Formula & Case & Theory & Remark & Result \\
\hline
tetragonal (P42/nmc) HfO2 with Al on 6.25% of the cation sites and Ta on 6.25% of the cation sites & clamped to the polar phase's (001) plane at -2% biaxial strain, in its own lowest orientation, one quasi-random Hf28Al2Ta2O64 cell & r2SCAN & the same calculation in r2SCAN+rVV10 missed its lab check; the tetragonal cell is distorted, and is tetragonal only on average & mean static dielectric constant at fixed strain 23.3; out-of-plane static dielectric constant at fixed strain, with the fourfold axis along the film normal 17.0; smallest eigenvalue of the static εr tensor at zero strain change 16.9; intermediate principal value of the clamped static dielectric tensor 21.6; maximum principal value of the clamped static dielectric tensor (constant strain) 31.5 \\
Pca21-phase Hf0.5Zr0.5O2 doped with 6.25% Gd and 6.25% Ga (cation-site basis) and containing 3.12% compensating O vacancies (O-site basis) & stress-free, one quasi-random Hf14Zr14Gd2Ga2O62 cell & LDA & - & mean static dielectric constant at fixed strain 25.5; static dielectric tensor component ε11 at fixed strain, with 1 along the long axis a 20.0; ε22^S (static) 25.1; static dielectric constant along the polar c axis at fixed strain 31.5 \\
P42/nmc-phase HfO2 whose cation sites are 6.25% In and whose O sites are 1.56% vacant, the vacancies compensating the dopant & clamped to the polar phase's (001) plane at 0% biaxial strain, in its own lowest orientation, one quasi-random Hf30In2O63 cell & r2SCAN & the same calculation in r2SCAN+rVV10 missed its lab check; the tetragonal cell is distorted, and is tetragonal only on average & mean static dielectric constant at fixed strain 30.1; static relative permittivity perpendicular to the film plane, strain held fixed, 4-fold axis lying in the plane 35.6; smallest eigenvalue of the static εr tensor at zero strain change 18.7; intermediate principal value of the clamped static dielectric tensor 35.3; maximum principal value of the clamped static dielectric tensor (constant strain) 36.2 \\
B-doped m-Hf0.5Zr0.5O2 (P21/c), 6.25 cat% B, with 1.56% compensating O vacancies & stress-free, one quasi-random Hf15Zr15B2O63 cell & HSE06 & - & mean static dielectric constant at fixed strain 17.4; smallest eigenvalue of the static εr tensor at zero strain change 15.2; intermediate principal value of the clamped static dielectric tensor 17.9; maximum principal value of the clamped static dielectric tensor (constant strain) 19.0 \\
(Sc, Nb) co-doped monoclinic ZrO2 (P21/c) with 12.5% Sc and 12.5% Nb on the cation sites & stress-free, one quasi-random Zr24Sc4Nb4O64 cell & PBEsol & - & mean static dielectric constant at fixed strain 22.0; smallest eigenvalue of the static εr tensor at zero strain change 17.7; intermediate principal value of the clamped static dielectric tensor 23.1; maximum principal value of the clamped static dielectric tensor (constant strain) 25.3 \\
polar orthorhombic (Pca21) Hf0.5Zr0.5O2 with La on 6.25% of the cation sites, compensating vacancies on 1.56% of the O sites and uncompensated vacancies on 3.12% of the O sites & stress-free, one quasi-random Hf15Zr15La2O61 cell & r2SCAN+rVV10 & not checked against measurements & mean static dielectric constant at fixed strain 24.1; orientationally averaged ε∞ 5.57; static dielectric tensor component ε11 at fixed strain, with 1 along the long axis a 21.3; ε22^S (static) 25.4; static dielectric constant along the polar c axis at fixed strain 25.7 \\
Pca21-phase HfO2 doped with 6.25% La and 6.25% Sc (cation-site basis) and containing 3.12% compensating O vacancies (O-site basis) & stress-free, one quasi-random Hf28La2Sc2O62 cell & PBEsol & - & mean static dielectric constant at fixed strain 23.4; static dielectric tensor component ε11 at fixed strain, with 1 along the long axis a 21.1; ε22^S (static) 24.0; static dielectric constant along the polar c axis at fixed strain 25.0 \\
Ruddlesden-Popper-type Sr2TiO4 & (001) film at +3% biaxial strain, space group Aea2, the ideal Ruddlesden-Popper cell's axes a ≤ b, single domain at 0 K and fixed strain & PBEsol & the same calculation in r2SCAN+rVV10 missed its lab check; functionals give different space groups; the cell is polar, so this may be a frozen ferroelectric's response & isotropic average of the static dielectric tensor 52.1; total (electronic + ionic) out-of-plane dielectric constant 16.8; static dielectric constant along a 69.8; b-axis static k value 69.8; total (ionic + electronic) dielectric constant in the c direction 16.8 \\
tetragonal (P42/nmc) HfO2 with Si on 12.5% of the cation sites, with the dopants filling adjacent cation planes in turn, normal to the polar phase's b axis & stress-free, Hf28Si4O64 cell & HSE06 & the same calculation in r2SCAN+rVV10 missed its lab check & mean static dielectric constant at fixed strain 29.9; smallest eigenvalue of the static εr tensor at zero strain change 23.4; intermediate principal value of the clamped static dielectric tensor 31.5; maximum principal value of the clamped static dielectric tensor (constant strain) 35.0 \\
polar Pca2₁ Hf0.5Zr0.5O2 containing Sr on 3.12% of cation sites together with compensating O-site vacancies on 1.56% of O sites & (111) film at +1% biaxial strain, one quasi-random Zr16Hf15SrO63 cell & r2SCAN+rVV10 & not checked against measurements & mean static dielectric constant at fixed strain 24.1; static dielectric constant normal to the film at fixed strain 23.6; orientationally averaged ε∞ 4.84; static dielectric tensor component ε11 at fixed strain, with 1 along the long axis a 20.9; ε22^S (static) 25.5; static dielectric constant along the polar c axis at fixed strain 25.9 \\
Pca21-phase ZrO2 doped with 6.25% Al and 6.25% Y (cation-site basis) and containing 3.12% compensating O vacancies (O-site basis) & stress-free, one quasi-random Zr28Al2Y2O62 cell & r2SCAN & a more distorted form of the stress-free polar phase is lower & mean static dielectric constant at fixed strain 26.0; static dielectric tensor component ε11 at fixed strain, with 1 along the long axis a 20.4; ε22^S (static) 28.2; static dielectric constant along the polar c axis at fixed strain 29.5 \\
TiO2 (anatase, 8 f.u.) with Be on 1 of the Ti sites and F on 2 of the O sites & lowest arrangement found, stress-free, space group P1, the ideal anatase cell's axes a ≤ b, single domain at 0 K and fixed strain & LDA & the same calculation in r2SCAN+rVV10 missed its lab check; the cell is polar, so this may be a frozen ferroelectric's response & isotropic average of the static dielectric tensor 33.8; static dielectric constant along a 43.2; b-axis static k value 36.0; total (ionic + electronic) dielectric constant in the c direction 22.1 \\
ZrO2:(La,Nb) in the polar Pca2₁ phase, on 12.5% and 12.5% of cation sites respectively & stress-free, one quasi-random Zr24La4Nb4O64 cell & PBEsol & the polar phase is strongly distorted; linear only in small fields; functionals disagree widely & mean static dielectric constant at fixed strain 45.1; static dielectric tensor component ε11 at fixed strain, with 1 along the long axis a 25.6; ε22^S (static) 41.4; static dielectric constant along the polar c axis at fixed strain 68.2 \\
polar Pca2₁ HfO2 containing Bi on 6.25% of cation sites together with compensating O-site vacancies on 1.56% of O sites & stress-free, one quasi-random Hf30Bi2O63 cell & LDA & - & mean static dielectric constant at fixed strain 22.1; static dielectric tensor component ε11 at fixed strain, with 1 along the long axis a 20.0; ε22^S (static) 23.7; static dielectric constant along the polar c axis at fixed strain 22.8 \\
tetragonal (P42/nmc) HfO2 doped with 6.25 at.% Te (cation basis) & stress-free, one quasi-random Hf30Te2O64 cell & HSE06 & the same calculation in r2SCAN+rVV10 missed its lab check; the tetragonal cell is distorted, and is tetragonal only on average & mean static dielectric constant at fixed strain 36.0; smallest eigenvalue of the static εr tensor at zero strain change 21.5; intermediate principal value of the clamped static dielectric tensor 38.4; maximum principal value of the clamped static dielectric tensor (constant strain) 48.2 \\
tetragonal (P42/nmc) ZrO2 with Mo on 6.25% of the cation sites and compensating vacancies on 3.12% of the cation sites & stress-free, one quasi-random Zr29Mo2O64 cell & HSE06 & the same calculation in r2SCAN+rVV10 missed its lab check; the tetragonal cell is distorted, and is tetragonal only on average & mean static dielectric constant at fixed strain 37.9; smallest eigenvalue of the static εr tensor at zero strain change 21.8; intermediate principal value of the clamped static dielectric tensor 43.5; maximum principal value of the clamped static dielectric tensor (constant strain) 48.3 \\
monoclinic (P21/c) Hf0.5Zr0.5O2 with V on 12.5% of the cation sites and compensating vacancies on 3.12% of the cation sites & stress-free, one quasi-random Zr14Hf13V4O64 cell & LDA & - & mean static dielectric constant at fixed strain 20.5; smallest eigenvalue of the static εr tensor at zero strain change 17.0; intermediate principal value of the clamped static dielectric tensor 21.6; maximum principal value of the clamped static dielectric tensor (constant strain) 22.9 \\
P42/nmc-phase ZrO2 whose cation sites are 6.25% In and whose O sites are 1.56% vacant, the vacancies compensating the dopant & clamped to the polar phase's (001) plane at -2% biaxial strain, in its own lowest orientation, one quasi-random Zr30In2O63 cell & r2SCAN+rVV10 & this method missed its lab check & mean static dielectric constant at fixed strain 37.4; static relative permittivity perpendicular to the film plane, strain held fixed, 4-fold axis lying in the plane 50.2; smallest eigenvalue of the static εr tensor at zero strain change 19.2; intermediate principal value of the clamped static dielectric tensor 42.3; maximum principal value of the clamped static dielectric tensor (constant strain) 50.6 \\
Hf0.5Zr0.5O2 in the tetragonal P42/nmc phase with 6.25% scandium and 3.12% tungsten substitution on the cation sublattice & stress-free, one quasi-random Zr15Hf14Sc2WO64 cell & r2SCAN+rVV10 & this method missed its lab check & mean static dielectric constant at fixed strain 52.4; smallest eigenvalue of the static εr tensor at zero strain change 18.8; intermediate principal value of the clamped static dielectric tensor 64.7; maximum principal value of the clamped static dielectric tensor (constant strain) 73.7 \\
Ga-doped m-Hf0.5Zr0.5O2 (P21/c), 6.25 cat% Ga, with 1.56% compensating O vacancies & clamped to the polar phase's (001) plane at 0% biaxial strain, in its own lowest orientation, one quasi-random Hf15Zr15Ga2O63 cell & PBEsol & not checked against measurements & mean static dielectric constant at fixed strain 19.4; ε⊥ at constant strain (long axis ∥ film normal, twofold axis in the film plane) 16.5; orientationally averaged ε∞ 5.09; smallest eigenvalue of the static εr tensor at zero strain change 16.2; intermediate principal value of the clamped static dielectric tensor 20.7; maximum principal value of the clamped static dielectric tensor (constant strain) 21.3 \\
perovskite-structured SrTiO3 & (001) film at 0% biaxial strain, space group Cc, pseudocubic axes a ≤ b, single domain at 0 K and fixed strain & PBEsol & the same calculation in r2SCAN+rVV10 missed its lab check; a very soft mode makes the permittivity uncertain normal to the film; functionals disagree on how polar it is; the cell is polar, so this may be a frozen ferroelectric's response; its symmetry isn't settled; omits the quantum motion that keeps real SrTiO3 non-polar & isotropic average of the static dielectric tensor 249; total (electronic + ionic) out-of-plane dielectric constant 279; static dielectric constant along a 232; b-axis static k value 237; total (ionic + electronic) dielectric constant in the c direction 279 \\
rutile TiO2 with 2 Ce for Ti in 8 formula units & one quasi-random cell, stress-free, space group P1, the ideal rutile cell's axes a ≤ b, single domain at 0 K and fixed strain & LDA & the same calculation in r2SCAN+rVV10 missed its lab check; the rutile cell is partly reconstructed; the cell is polar, so this may be a frozen ferroelectric's response; undoped rutile TiO2 comes out much too soft & isotropic average of the static dielectric tensor 61.1; static dielectric constant along a 67.2; b-axis static k value 57.6; total (ionic + electronic) dielectric constant in the c direction 58.6 \\
tetragonal (P42/nmc) HfO2 with La on 12.5% of the cation sites and compensating vacancies on 3.12% of the O sites & clamped to the polar phase's (111) plane at +2% biaxial strain, in its own lowest orientation, one quasi-random Hf28La4O62 cell & PBEsol & the same calculation in r2SCAN+rVV10 missed its lab check; the tetragonal cell is distorted, and is tetragonal only on average & mean static dielectric constant at fixed strain 27.6; out-of-plane static dielectric constant (constant strain, fourfold axis ~55° from the surface normal) 26.7; smallest eigenvalue of the static εr tensor at zero strain change 25.8; intermediate principal value of the clamped static dielectric tensor 26.7; maximum principal value of the clamped static dielectric tensor (constant strain) 30.2 \\
polar orthorhombic (Pca21) HfO2 with Pb on 6.25% of the cation sites and compensating vacancies on 3.12% of the O sites & stress-free, one quasi-random Hf30Pb2O62 cell & r2SCAN & - & mean static dielectric constant at fixed strain 22.7; static dielectric tensor component ε11 at fixed strain, with 1 along the long axis a 20.9; ε22^S (static) 23.2; static dielectric constant along the polar c axis at fixed strain 23.9 \\